clean Ru(0001) surface, reaction Hf(NMe2)4 → Hf(NMe2)3* + NMe2* (Hf(NMe2)4 = tetrakis(dimethylamido)hafnium) at a full inhibitor layer of HCOOH (bound by HCOOH → CHO2* + ½ H2; 7.6 per nm²), less one molecule per cell,, 1.57 nm² cell; rev-vdW-DF2//r2SCAN+rVV10 (remark: not checked against measurements; the inhibitors move aside, over an unknown barrier); transition-state energy (relative to the separated reactants): 0.55 eV; activation barrier (from the adsorbed state): 1.32 eV; shift of the transition-state energy by the inhibitor (inhibited less uninhibited surface, each at its best site): 3.11 eV; reaction energy (from the separated reactants to the adsorbed products): -0.57 eV
freestanding (010)-oriented antipolar Pbca HfO2 thin film with a thickness of 5 cation layers, indexed on a 10.0 × 5.2 × 5.0 Å cell, bare; one-shot HSE06 on r2SCAN+rVV10 orbitals and geometries (remark: this method missed its lab check; the k-mesh can miss a band edge); ionisation energy (from the bulk band edge, mean of both faces): 10.05 eV
clean Cu(111) surface, reaction MoCl5 → MoCl4* + Cl* at a full inhibitor layer of pyridine (bound by pyridine → C5H4N* + ½ H2; 4.7 per nm²), 1.48 nm² cell; r2SCAN+rVV10 (remark: not checked against measurements; from a constrained structure, not a true saddle; the inhibitors move aside, over an unknown barrier; the top may be a constrained point on the way into the layer); transition-state energy (relative to the separated reactants): -1.44 eV; shift of the transition-state energy by the inhibitor (inhibited less uninhibited surface, each at its best site): 2.13 eV
α-quartz SiO2 (space group P3221), Sn on Si's site next to interstitial H, charge -1, C1 symmetry, atom: the defect's H, with 1 O as neighbours; r²SCAN; on-site force constant (stiffest axis, with all other atoms held): 35.0 eV/Å²; on-site force constant (middle axis, with all other atoms held): 3.72 eV/Å²; on-site force constant (softest axis, with all other atoms held): 2.61 eV/Å²; harmonic zero-point energy with H less that with D: 87 meV
reaction NiCl* → Ni* + Cl* on Al/Ni-terminated NiAl(110) precovered with 6.4 CH per nm², 0.94 nm² cell; rev-vdW-DF2 (remark: this method puts whole depositions too far uphill; the surface itself rearranges; the layer rearranges into a lower form than its reference; the layer has a lower arrangement that the search missed); reaction energy (each species adsorbed separately): -0.19 eV
interstitial H near the Al2O3/GaN(0001) interface, 3.7 Å into the amorphous Al2O3 from interface 1, the Ga face, (0001), of GaN against Al2O3, bonded to 1 O at charge +1, bonded to 1 Al at charge -1; HSE (remark: one site in one model; one charge is only metastable; its depth differs with its charge; this method missed its lab check); transition level above valence band of GaN (+1/0): 4.59 eV; transition level below conduction band of GaN (+1/0): -1.38 eV; transition level above valence band of amorphous Al2O3 (+1/0): 5.40 eV; transition level below conduction band of amorphous Al2O3 (+1/0): 0.03 eV
amorphous 2:1:1 indium-gallium-zinc oxide, O atom (bonded to 3 In; 3.05 Å from the defect) at interstitial H (charge +1; as a hydroxyl; nearest metals Ga at 2.5 Å, In at 2.6 Å, In at 2.6 Å, Zn at 2.8 Å and In at 2.9 Å); r²SCAN (remark: such values missed their lab check; a learned potential made the glass; the sign means little, as η is near 1); quadrupole coupling C_Q of ¹⁷O: 3.68 MHz; field-gradient asymmetry η: 0.97
acac adsorbed on Co/Si-terminated CoSi2(110), acac: acetylacetonate; rev-vdW-DF2 (remark: this method missed its lab check); formation energy (against CH4(g), H2O(g) and H2(g)): 3.56 eV
diffusion of the Mo self-interstitial along the coincidence interface of tetragonal MoSi2(110) with β-Si3N4(0001), matched at 3:1 surface cells, rotated by 29.9°, Si3N4 strained by 3.1% and 2.8%; r²SCAN (remark: this method missed its lab check; an idealized interface; metastable, as the host can rebuild around the defect); segregation energy from the same defect in bulk MoSi2 (negative if bound): -7.43 eV
amorphous InGaZnO4 of low density (5.53 g/cm³), O atom (neighbours Ga at 1.91 Å (which has 4 O), Zn at 1.99 Å (4 O), Zn at 1.99 Å (4 O), Zn at 2.07 Å (4 O); 2.94 Å from the defect) at an O vacancy (charge +1; the missing O was bonded to 1 In, 1 Ga and 1 Zn; nearest metals Ga at 1.7 Å, Zn at 1.9 Å, In at 2.3 Å, Ga at 2.8 Å and Ga at 3.3 Å); HSE06 on r2SCAN geometries (remark: a learned potential made the glass; this form is never the stable one in HSE06); net s spin on the atom (in its PAW sphere): 0.005 electrons; net p spin on the atom (in its PAW sphere): 0.051 electrons
amorphous In-Zn oxide (In:Zn = 2:1), O atom (of a hydroxyl; neighbours Zn at 2.06 Å (which has 4 O), In at 2.23 Å (6 O), In at 2.31 Å (6 O); H at 0.980 Å; 0.98 Å from the defect) at interstitial H (charge +1; as a hydroxyl; nearest metals In at 2.6 Å, Zn at 2.6 Å, In at 2.7 Å, In at 3.1 Å and In at 3.2 Å); HSE06 on r2SCAN geometries (remark: such values missed their lab check; a learned potential made the glass; includes a lasting rearrangement of the glass); quadrupole coupling C_Q of ¹⁷O: -5.80 MHz; field-gradient asymmetry η: 0.16
fluorinated anatase TiO2(101) (10.3 F nm⁻²), reaction Ti* + 4 F* + 3 Hacac(g) → Ti vacancy + TiF(acac)3(g) + 3 HF(g) at a top Ti atom (originally bonded to 4 O and 2 F), 1.16 nm² cell; ωB97M-V//r2SCAN+rVV10 (remark: r2SCAN+rVV10 missed its lab check on which materials etch); overall reaction energy per atom removed: 4.26 eV
bare amorphous Al2O3, reaction Al* + NbF5(g) → [1 Nb in Al's place, with 2 F adsorbed]* + AlF3(g) at a top Al atom (originally bonded to 3 O), 1.11 nm² cell; ωB97M-V//r2SCAN+rVV10 (remark: not checked against measurements; one patch of a glass that a learned potential made); reaction energy of the conversion: -1.60 eV
aqueous conversion of [CeF(H2O)7]³⁺ (square antiprismatic, singlet) to [CeF(H2O)8]³⁺ (tricapped trigonal prismatic, singlet), balanced by liquid water; PBE0-D3(BJ)/SMD//B3LYP-D4 with no outer waters (remark: not checked against measurements); standard Gibbs energy change at 25 °C: 8.7 kJ/mol
single gas-phase pair of neutral Na and Mn atoms, lowest electronic state found; scalar-relativistic r2SCAN; energy of the next electron configuration found above the lowest (1.1 Å apart): 0.27 eV; energy of the next electron configuration found above the lowest (1.2 Å apart): 0.13 eV; energy of the next electron configuration found above the lowest (1.3 Å apart): 0.22 eV; energy of the next electron configuration found above the lowest (1.4 Å apart): 0.09 eV; energy of the next electron configuration found above the lowest (1.5 Å apart): 0.30 eV; energy of the next electron configuration found above the lowest (1.6 Å apart): 0.44 eV
polar orthorhombic (Pca21) ZrO2 with Al on 6.25% of the cation sites and compensating vacancies on 1.56% of the O sites, clamped to the polar phase's (001) plane at -3% biaxial strain, in its own lowest orientation, one quasi-random Zr30Al2O63 cell; r2SCAN+rVV10; mean Bader charge of Al: 2.59 e; mean Bader charge of Zr: 2.68 e; mean Bader charge of O: -1.36 e
single gas-phase pair of neutral I and Ir atoms, lowest electronic state found, relative to the separate atoms; scalar-relativistic Hartree-Fock (remark: not checked against measurements); interaction energy (0.9 Å apart): 523.5 eV; interaction energy (1 Å apart): 333.5 eV; interaction energy (1.1 Å apart): 215.5 eV
clean Mo(110) surface, band of the Ti-Cl stretch of Cl bonded to Mo and Ti (one mode per cell) at the reacting site after the step TiCl4 → TiCl3* + Cl*, 1.1 nm² cell; rev-vdW-DF2 (remark: not checked against measurements; the product may have lower forms); infrared intensity (per cell, field normal to the surface): 2.6 km/mol
gaseous ZrOI2⁻, doublet, anion of: diiodooxozirconium; ωB97X-D3(BJ); harmonic wavenumber (mode 1 of 6 in ascending order): 47 cm-1; harmonic wavenumber (mode 2 of 6 in ascending order): 48 cm-1; harmonic wavenumber (mode 3 of 6 in ascending order): 144 cm-1; harmonic wavenumber (mode 4 of 6 in ascending order): 157 cm-1; harmonic wavenumber (mode 5 of 6 in ascending order): 260 cm-1; harmonic wavenumber (mode 6 of 6 in ascending order): 933 cm-1
CH3OH* → CH2OH* + H* on the Si-terminated Mo5Si3(110) surface; optB88-vdW//rev-vdW-DF2 (remark: not checked against measurements); reaction energy (each species adsorbed separately): -0.18 eV
reaction NbCl5(PH3)(g) + e⁻ → NbCl5(g) + PH3⁺(g) + 2e⁻; B2GP-PLYP-D3(BJ)//ωB97X-D3(BJ) (remark: not checked against measurements); thermochemical threshold energy at 0 K: 10.38 eV
one additional N atom incorporated in an amorphous Ta2N matrix, in one cell, at the most stable site, with nearby atoms Ta 2.10, Ta 2.11, Ta 2.15, Ta 2.17, Ta 2.20, Ta 2.22 Å away; r²SCAN (remark: a learned potential made the glass); Bader charge of N: -1.76 e; rough partial volume of N: 2.7 Å³; largest displacement of a host atom (one of Ta): 0.32 Å
clean W(110) surface, inhibitor layer of acetylacetone (enol) (bound by Hacac → C5H7O2* + ½ H2), 1.48 nm² cell; optB88-vdW//r2SCAN+rVV10 (remark: r2SCAN+rVV10 missed its lab check on layers' densities and losses; this form may be reached only by further steps); reaction energy per added molecule (from 0 to 0.7 per nm²): -3.04 eV; reaction energy per added molecule (from 0.7 to 1.3 per nm²): -3.07 eV; reaction energy per added molecule (from 1.3 to 2 per nm²): -3.26 eV; reaction energy per added molecule (from 2 to 2.7 per nm²): -2.22 eV; reaction energy per added molecule (from 2.7 to 3.4 per nm²): -0.37 eV
dissociative electron attachment to gas-phase ZrHF yielding ZrH⁻ + F; ωB97M-V//ωB97X-D3(BJ) (remark: not checked against measurements); thermochemical threshold energy at 0 K: 6.04 eV